Within r2SCAN+U, rhombohedral Pr2NpO4Se in R-3m is found to have a mean atomic volume of 17.5 A^3/atom.
Within r²SCAN, orthorhombic Li3MgGe5 in Amm2 is found to have an E_f of -0.09 eV atom⁻¹.
Ga5Sb4P in I-4 (temperature: 900, bands: hse06, carriers: holes, doping: 19) was studied in AMSET without the carriers' screening of phonons (r2SCAN's bands fitted to HSE06's, with spin-orbit coupling), where its μ_h (AMSET, 900 K) equals 147 cm² V⁻¹ s⁻¹, its hole drift mobility along the second-best axis at T = 900 K from AMSET equals 150 cm² V⁻¹ s⁻¹, its polar optical phonon (POP) fraction of intrinsic hole scattering at 900 K equals 77 %, its 1/τ_POP (holes, pure crystal, 900 K) equals 22.5 per ps, its hole mobility at p = 10¹⁹ cm⁻³ and 900 K (AMSET) equals 106 cm² V⁻¹ s⁻¹ and its electrical conductivity σ computed with AMSET for 10¹⁹ cm⁻³ hole doping at 900 K equals 170 S/cm.
hexagonal ScWN2 in P63/mmc was studied in r²SCAN, where its magnetization M equals 0.00 μB/atom.
Within a learned potential, at 300 K with vibrations, on a structure that the potential relaxed and DFT didn't, tetragonal PmPd5P in P4/mmm is found to have a MLIP atomic volume at room temperature with phonon contributions of 16.41 A^3/atom.
rhombohedral BeAlAsSe in R3m was studied in r2SCAN+rVV10, where its E_f equals -0.70 eV atom⁻¹.
tetragonal SiOS in I41/a was studied in a learned potential, quasi-harmonic to first order, on a structure that the potential relaxed and DFT didn't, where its α_L (directional avg., 300 K, ML potential) equals 16.4 ppm/K, its mean Grüneisen constant at room temperature using a machine-learned force field equals 0.32, its (∂P/∂T)_V at room temperature from a machine-learned interatomic potential equals 0.52 MPa/K, its MLIP-predicted coefficient of thermal expansion α_a at room temperature equals 4.1 ppm/K, its linear thermal expansion coefficient along the b axis at room temperature from a machine-learned potential equals 4.1 ppm/K and its α_c (300 K, MLIP) equals 40.9 ppm/K.
BaRu3Ge2 in P6/mmm was studied in r²SCAN, where its mean atomic volume equals 18.6 A^3/atom.
Within HSE06, rhombohedral Zn2SiS2 in R3m (temperature: 300) is found to have a κ_L,c (300 K, BTE, HSE06) of 18.46 W/m-K.
Within r2SCAN+rVV10, the (113) surface plane of orthorhombic Zn3Sn2P4Te in F222 (remark: may be polar) is found to have a specific surface energy of 0.89 J/m².
orthorhombic TbCoC2 in Amm2 was studied in r²SCAN, where its density ρ equals 8.37 g/cm3, its decomposition energy ΔE_d (compound minus competing phases) equals 9 meV/atom and its DOS at the Fermi level equals 0.34 per eV per atom.
CsZn2SiAs3 in P42/mmc was studied in r²SCAN, where its magnetization M equals 0.00 μB/atom.
Within Boltzmann equation in r2SCAN, TaBO4 in I41/amd (temperature: 300) is found to have an isotropic average of the lattice thermal conductivity tensor at room temperature (Boltzmann transport, r2SCAN meta-GGA) of 46.20 W/m-K, a κ_lat along the lowest-conductivity axis (T = 300 K, r²SCAN) of 43.2 W/m-K, a κ_ph anisotropy ratio (max/min, 300 K, r2SCAN-BTE) of 1.21, a ⟨Γ/ω⟩ (phonon BTE, r2SCAN, 300 K) of 0.65 % and a wave-like tunneling fraction of the lattice thermal conductivity at room temperature from the Boltzmann transport equation with r2SCAN of 0.98 %.
The (10-12) surface plane of hexagonal Sc2SeS in P-6m2 was studied in r²SCAN, where its specific surface energy equals 1.01 J/m².
monoclinic BaAl2Sb4 in C2/m was studied in r2SCAN+rVV10, where its shear modulus μ equals 17 GPa and its Young's modulus equals 41 GPa.
cubic La4GeSe3 in Pm-3m was studied in r2SCAN+rVV10, where its shear modulus μ equals 40 GPa and its Young's modulus equals 100 GPa.
Within r²SCAN, Sc4Tc2AlSi in P4/mmm is found to have a shear modulus μ of 52 GPa and a Young's modulus of 137 GPa.
Within r²SCAN, orthorhombic WMn2B4 in Immm is found to have a largest local moment of 2.17 Bohr magnetons, a spontaneous magnetization of 0.82 T, an absolute value of the spin polarization at E_F of 29 % and an energy gain of the FM state over the most stable alternative spin configuration of 19 meV per magnetic atom.
Within HSE06, trigonal Hg2TaNbO6 in P3 is found to have an E_f of -2.07 eV atom⁻¹.
trigonal AuScTe2 in P-3m1 was studied in HSE06, where its calculated minimum direct band gap equals 1.05 eV.
Within r²SCAN, monoclinic Sc4SiTe3 in P2/c is found to have a density ρ of 5.02 g/cm3, a decomposition energy ΔE_d (compound minus competing phases) of 5 meV/atom, a crystal binding energy relative to isolated atoms of 4.69 eV atom⁻¹ and a DOS at the Fermi level of 0.46 per eV per atom.
Within r2SCAN+rVV10, the (510) surface of In4AlN5 in Cmc21 is found to have a specific surface energy of 1.79 J/m².
wurtzite SiC was studied in r²SCAN, where its density ρ equals 3.22 g/cm3, its decomposition energy ΔE_d (compound minus competing phases) equals -295 meV/atom and its crystal binding energy relative to isolated atoms equals 6.44 eV atom⁻¹. When it is measured, the density is 3.2 g/cm³ (2H wurtzite, single crystal, X-ray density, X-ray diffraction). When SiC (phase not stated) is measured, the cohesive energy is 295 kcal/mol (four-coordinate structure).
triclinic Li3Se4 in P1 was studied in Meep, on r2SCAN+rVV10 with the gap of HSE06, where its WGP extinction ratio at 193 nm equals 34.0 dB and its TM transmittance of the wire-grid polarizer at 193 nm equals 29 %.
Within G0W0 with spin-orbit coupling, Sr3PbSeS3 in P4/mmm is found to have a calculated bandgap energy of 1.20 eV.
Within r²SCAN, orthorhombic ScAlO3 in Pbca is found to have a density ρ of 3.43 g/cm3, a decomposition energy ΔE_d (compound minus competing phases) of 35 meV/atom and a crystal binding energy relative to isolated atoms of 6.78 eV atom⁻¹. As measured, ScAlO3 (perovskite, Pnma) has a density of 4.28 g/cm³.
tetragonal BeSiN2 in P-42c was studied in r²SCAN, where its compression modulus equals 243 GPa.
The (001) surface of Ag3Cu5O4 in C2/m was studied in r2SCAN+U, where its specific surface energy equals 0.68 J/m².
Within Meep, on r2SCAN, cubic Dy4PbSb3 in Pm-3m is found to have a WGP extinction ratio at 365 nm of 26.2 dB and a TM transmittance of the wire-grid polarizer at 365 nm of 66 %.
Within r2SCAN+rVV10, BiHg2Te4 in P-3m1 is found to have a mean atomic volume of 35.2 A^3/atom.
trigonal Ti6Sn2O in P-3m1 was studied in r²SCAN, where its mean atomic volume equals 16.1 A^3/atom.
The (100) surface plane of triclinic Ge4MoO11 in P-1 was studied in PBEsol, where its specific surface energy equals 0.40 J/m².